{"compound": "the reaction C2* → 2 C* on Al/Cu-terminated θ-CuAl2(101)", "method": "harmonic transition-state theory on optB88-vdW//rev-vdW-DF2", "remark": "the same calculation in rev-vdW-DF2 missed its lab check on barriers; the surface itself rearranges", "log10 of the forward rate constant in s⁻¹ at 200 °C": -2.4, "log10 of the forward rate constant in s⁻¹ at 300 °C": 0.3, "log10 of the forward rate constant in s⁻¹ at 400 °C": 2.1, "lg(k_rev/s⁻¹) at 300 °C, site-normalised, unit coverages": 1.8}
{"compound": "Co diffusion along the coincidence interface of Ru(0001) with β-Si3N4(0001)", "system": "25:3 coincidence cell, rotation angle 30°, Si₃N₄ strained by 2.6% and 2.6%", "method": "PBEsol", "remark": "the same calculation in r2SCAN missed its lab check; an idealized interface", "ΔE for moving the solute from its most stable bulk Ru site to the segregation site (negative = downhill) [eV]": -0.81}
{"compound": "monoclinic hafnium dioxide", "space_group": "P2₁/c", "system": "interstitial Ir (Irᵢ), charge 0, spin 1/2, about C1 symmetry, nucleus: Hf with 7 O at 2.11 to 2.25 Å and 1 Ir at 2.51 Å, 2.51 Å from the atom with the most spin", "method": "r2SCAN on HSE06 geometries", "remark": "hardly checked against measurements for such a metal; this charge is never the stable one; the isotropic part lacks core polarization", "isotropic component of the ¹⁷⁷Hf hyperfine tensor [MHz]": -11.1, "¹⁷⁷Hf anisotropic hyperfine parameter b (A∥ = a + 2b) [MHz]": -0.75}
{"compound": "β-phase Si₃N₄(10-10) with 4.5 NH₂ and 4.5 NH per square nanometre and CO adsorbed on it", "system": "molecularly adsorbed at 0.76 per nm²", "method": "HSE06-D3//r2SCAN+rVV10", "remark": "not checked against measurements", "adsorption energy, defined as E(adsorbate/surface) − E(surface) − E(free adsorbate) [eV]": -0.24}
{"compound": "uncoated TiN(100) substrate", "system": "ordered monolayer of the sulfonic acid C10H5F17O3S (R-SO3H → RSO3* + ½ H2, R = 1H,1H,2H,2H-perfluorodecyl), coverage 3.74 molecules nm⁻², 2 per surface cell", "method": "BEEF-vdW on rev-vdW-DF2 geometries", "remark": "this kind of calculation missed its lab check; such changes were mostly too negative", "ΔΦ [eV]": 2.42}
{"compound": "the reaction HCHO* → HCO* + H* on Ru(0001) precovered with 11.8 O per nm²", "system": "1.02 nm² cell", "method": "optB88-vdW//rev-vdW-DF2", "remark": "not checked against measurements", "energy change of the surface reaction, each species adsorbed on its own [eV]": 0.04}
{"compound": "amorphous GeS2", "system": "one HCl molecule, at one cell's lowest site, centred 3.56 Å from the nearest atom of the undisturbed glass, closest contact H to S 2.33 Å", "method": "rev-vdW-DF2 on r2SCAN+rVV10 geometries", "remark": "not checked against measurements; a learned potential made the glass; for the intact gas, which may also react with the glass", "binding energy of the dissolved species in the host (free gas as zero, negative if bound) [eV]": -0.45}
{"compound": "F/α-cristobalite SiO₂(101) at a coverage of 4.9 nm⁻²", "system": "etch step (*O)SiF3 + HF(g) + NH3(g) → *OH + NH3(g) + SiF4(g) (HF breaking the last Si-O back bond, with NH3 as the proton's relay; once the site has reacted with 2 HF), 1.63 nm² surface cell", "method": "HSE06-D3(BJ)//r2SCAN+rVV10 with a CCSD(T) cluster correction", "remark": "not checked against measurements", "ΣE(isolated products) − ΣE(isolated reactants) [eV]": -0.17, "adsorbed product complex energy with respect to the isolated reactants [eV]": -1.11, "combined desorption energy of the two volatile products [eV]": 0.94}
{"compound": "amorphous mixed oxide of indium, gallium and zinc in the atomic proportions 2:1:3", "system": "O atom (bonded to 1 In and 3 Zn; 3.38 Å from the defect) at an O vacancy holding one H (charge -1; as H on metal; the missing O was bonded to 1 In, 1 Ga and 1 Zn; nearest metals Zn at 1.7 Å, Ga at 1.7 Å, In at 2.3 Å, In at 2.8 Å and Zn at 3.2 Å)", "method": "HSE06 on r2SCAN geometries", "remark": "such values missed their lab check; a learned potential made the glass; it may ionize in a larger cell; metals trap two of the electrons, and in HSE06 such forms are almost never as stable as charge +1", "¹⁷O quadrupole coupling C_Q (eQV_zz/h) [MHz]": -1.70}
{"compound": "orthorhombic Hf₀.₅Zr₀.₅O₂ slab between the (111) surfaces of two TiN electrodes", "system": "added O atom (bonded to 3 Ti at 2.20 to 2.27 Å and 2 Zr at 2.23 to 2.34 Å; 1.4 Å outside the electrode's outer plane that the polarization points towards) at interstitial O (1.4 Å outside the electrode's outer plane that the polarization points towards) in a stack", "method": "LAK ΔSCF on r2SCAN geometries", "remark": "atoms' shifts narrowly missed their lab check; one small model of the interface; the stack's own moments are left out; the shift's zero is unsure by a few tenths of an eV", "ΔE_B(O 1s) relative to the mean defect-free o-Hf₀.₅Zr₀.₅O₂ line at 3–5.5 Å from the metal [eV]": -0.18}
{"compound": "clean W(110)", "system": "N atom (bonded to 2 C and Ti) of intact adsorbed Ti(NMe2)4, θ = 0.88 nm⁻²", "method": "RPBE ΔSCF on r2SCAN+rVV10 geometries", "remark": "its lab check passed, but had no case like this; at best metastable, as a reacted form is lower; the hole is probably overscreened in this small cell; a charge-transfer final state, so the main line may lie higher", "N 1s BE (vs. E_F, one-point calibration to experiment) [eV]": 397.91}
{"compound": "BPSG dielectric containing three boron and two phosphorus atoms per 14 silicon atoms (represented by Si₂₈B₆P₄O₇₅)", "system": "reaction P-O + CH3OH → P-OCH3 + H-O of one molecule with one P-O bond, for one 1.58 Å P–O bond chosen for a low-energy transition state, attacked P bonded to 4 O, leaving O bonded to 1 P and 1 Si with a bond angle of 137°", "method": "rev-vdW-DF2 on r2SCAN+rVV10 geometries", "remark": "the same calculation in r2SCAN+rVV10 missed its lab check on reaction energies; the glass is a bond-switching model", "reaction energy ΔE referenced to the isolated molecule and the bare glass, negative if favorable [eV]": -0.51}